## HfO2 in Pca21, nitrogen-hydrogen pair (N_O–H_i), charge +1, spin 1/2, on the O site with 3 Hf at a mean 2.10 Å, about C1 symmetry, nucleus: Hf with 6 O at 2.03 to 2.25 Å and 1 N at 2.22 Å, 2.22 Å from the atom with the most spin
HSE06 hybrid DFT results
remark: this charge is never the stable one; the electron may be partly the host's own; the isotropic part lacks core polarization
¹⁷⁷Hf Fermi contact hyperfine interaction: -7.49 MHz
dipolar ¹⁷⁷Hf hyperfine coupling constant T (A∥ = a_iso + 2T): 0.84 MHz